With r2SCAN, we obtain for C/Mo(211) (bcc) with one C adatom per cell (146 Å² surface supercell) a mean Mo-C bond length between added atoms and substrate of 2.11 Å.